Calculated properties

Ir₂RhAl₃ (Cmmm, No. 65), +1% (001) biaxial strain; DFT (r2SCAN); density of electronic states g(E) within roughly 0.2 eV on either side of the Fermi level: 0.336 states/eV per atom; strain energy per atom: 3.565 meV per atom; average in-plane stress (tensile positive): 3.953 GPa
ordered Zr₀.₅Ti₀.₅N (Pmmn, No. 59); DFT-LDA; density of electronic states g(E) within roughly 0.2 eV on either side of the Fermi level: 0.387 states/eV per atom
Cs₂RuBrCl₅ (I4mm, No. 107); DFT (r2SCAN) (remark: doubtful: the run may have ended in a false, metastable or unconverged electronic or spin state); density of electronic states g(E) within roughly 0.4 eV on either side of the Fermi level: 0.362 states/eV per atom; spin polarization near the Fermi level: -99.75 %; highest phonon frequency at q = 0 for the cell used in the calculation: 318.8 cm-1
Mg₄Au₃Ga (P4/mmm, No. 123); SevenNet-l3i5 (machine-learned potential); lowest ω_opt(Γ) (< 0 if imaginary): 34.60 cm-1